In2Sb2PAs3 (Pmm2); DFT (PBEsol); ρ_calc 6.607 g/cm3; average nearest-neighbor distance 2.737 Å; unit-cell edge length a 5.652 Å; lattice parameter b 7.963 Å; length of lattice vector c 4.070 Å; mean bond length between the Sb site and its 4 nearest neighbours 2.767 Å